CuAgZn2 (Fm-3m) by revTPSS => density of states N(E) averaged over approximately EF ± 0.2 eV 0.238 states/eV per atom, average Fermi velocity 14.03 10⁵ m/s
CuNiMg (Imma) by r2SCAN => density of states N(E) averaged over approximately EF ± 0.2 eV 0.535 states/eV per atom, Drude plasma energy ħω_p averaged over directions 5.288 eV, direction-averaged ρλ 9.549 10⁻¹⁶ Ω m²
SrMgZn2Ge2 (P-3m1), -2.4% biaxial strain in the (0001) plane by LDA => density of states N(E) averaged over approximately EF ± 0.2 eV 0.175 states/eV per atom
Ti₂TaHfN₂ (Pm) by PBEsol => density of states N(E) averaged over approximately EF ± 0.2 eV 0.453 states/eV per atom, Hill-averaged shear modulus GH 121.1 GPa, isotropic Young's modulus in the Voigt–Reuss–Hill (VRH) scheme 307.7 GPa, Drude plasma energy ħω_p averaged over directions 3.256 eV, direction-averaged ρλ 16.84 10⁻¹⁶ Ω m², Poisson's ratio νH in the Hill approximation 0.271
Ag₃SeF₂ (Immm) by HISS (remark: doubtful: it relaxed to a cell whose proportions differ from the given one's by over 8%) => density of states N(E) averaged over approximately EF ± 0.2 eV 0.164 states/eV per atom
SnInAu (P4₂/mmc) by PBEsol => density of states N(E) averaged over approximately EF ± 0.2 eV 0.342 states/eV per atom, Drude plasma energy ħω_p averaged over directions 6.391 eV, intraband plasma energy for polarisation parallel to the basal plane 6.477 eV, c-axis Drude plasma frequency 6.214 eV, direction-averaged ρλ 13.05 10⁻¹⁶ Ω m², ρλ perpendicular to the c-axis 12.72 10⁻¹⁶ Ω m²
In₄Se₃S₂ (C2/m) by r2SCAN => density of states N(E) averaged over approximately EF ± 0.2 eV 0.241 states/eV per atom
Hf3TaCN3 (Pmmm) by AM05 => density of states N(E) averaged over approximately EF ± 0.2 eV 0.309 states/eV per atom